DFT results

Calculations on Nb on Mo's site next to a vacancy of S in 2H-MoS2 (P63/mmc) (2H polytype, at the measured lattice, charge -1) with r²SCAN (remark: the vacancy's electrons may be shared out unevenly) yield a q$_{Bader}$(S) averaged over 2 atoms 4.0 Å from the defect center of -0.66 e and a q$_{Bader}$(Mo) averaged over 2 atoms 4.1 Å from the defect center of 1.22 e.